First-principles data

| Crystal | Case | Functional | Remark | Result |
|---|---|---|---|---|
| ZnEt2 adsorbed on bare Cu2O(111) | molecularly adsorbed at 0.81 per nm² | r2SCAN+rVV10 | at best metastable, as a reacted form is lower in r2SCAN+rVV10 | shortest bond length between an Zn atom of the adsorbate and an Cu atom of the surface 2.42 Å; shortest bond length between an Zn atom of the adsorbate and an O atom of the surface 2.17 Å; shortest bond length between an C atom of the adsorbate and an Cu atom of the surface 1.98 Å; largest adsorption-induced change in Zn-C bond length 0.244 Å; largest adsorption-induced change in C-H bond length 0.019 Å |
| Zn(iPr)2 adsorbed on bare Cu(111) | molecularly adsorbed at 0.67 per nm² | vdW-DF2 | at best metastable, as a reacted form is lower in r2SCAN+rVV10 | shortest bond length between an Zn atom of the adsorbate and an Cu atom of the surface 2.69 Å |